DFT results

[r²SCAN+rVV10 with HSE06 band edges] Cmc2_1 Bi2SiO5(110) covered by P-4m2 InGaSb2(100) [zincblende (110)]: VBM of InGaSb2 relative to Bi2SiO5 = 3.07 eV
[r²SCAN+rVV10 with HSE06 band edges] Amm2 BaTiO3(010) covered by Pnma LaFeO3(100): VBM of LaFeO3 relative to BaTiO3 = 0.74 eV, CBM of LaFeO3 relative to BaTiO3 = 0.89 eV
[r²SCAN+rVV10 with HSE06 band edges] P4/nmm LaCuOS(102) covered by Cmcm Sr2Ta2O7(010): VBM of Sr2Ta2O7 relative to LaCuOS = -3.22 eV, CBM of Sr2Ta2O7 relative to LaCuOS = -1.72 eV
[r²SCAN+rVV10 with HSE06 band edges] I-42m Ag2BaGeS4(001) on Pm-3m CsPbF3(100): VBM of Ag2BaGeS4 relative to CsPbF3 = 0.86 eV